formula, system, theory, remark, result
an isolated pair of neutral S and Sn atoms, "lowest electronic state found, relative to the separate atoms", scalar-relativistic Hartree-Fock, not checked against measurements, pair interaction energy at an interatomic distance of 0.6 Å 872.9 eV; pair interaction energy at an interatomic distance of 0.7 Å 526.1 eV; pair interaction energy at an interatomic distance of 0.8 Å 317.4 eV; pair interaction energy at an interatomic distance of 0.9 Å 198.1 eV; pair interaction energy at an interatomic distance of 1 Å 128.4 eV; pair interaction energy at an interatomic distance of 1.1 Å 85.55 eV
Ti + Hf system (two neutral atoms in free space), "lowest electronic state found, relative to the separate atoms", scalar-relativistic ωB97M-V, not checked against measurements, pair interaction energy at an interatomic distance of 0.7 Å 621.2 eV; pair interaction energy at an interatomic distance of 0.8 Å 361.5 eV; pair interaction energy at an interatomic distance of 0.9 Å 213.9 eV
an isolated pair of neutral He and Li atoms, "lowest electronic state found, relative to the separate atoms", scalar-relativistic MP2, not checked against measurements, pair interaction energy at an interatomic distance of 0.6 Å 22.72 eV; pair interaction energy at an interatomic distance of 0.7 Å 14.01 eV; pair interaction energy at an interatomic distance of 0.8 Å 8.659 eV; pair interaction energy at an interatomic distance of 0.9 Å 5.382 eV; pair interaction energy at an interatomic distance of 1 Å 3.380 eV; pair interaction energy at an interatomic distance of 1.1 Å 2.161 eV
Ar + Fe system (two neutral atoms in free space), "lowest electronic state found, relative to the separate atoms", scalar-relativistic Hartree-Fock, not checked against measurements, pair interaction energy at an interatomic distance of 1.8 Å 5.061 eV; pair interaction energy at an interatomic distance of 2 Å 2.888 eV; pair interaction energy at an interatomic distance of 2.2 Å 1.791 eV; pair interaction energy at an interatomic distance of 2.4 Å 1.167 eV; pair interaction energy at an interatomic distance of 2.6 Å 0.782 eV; pair interaction energy at an interatomic distance of 2.8 Å 0.528 eV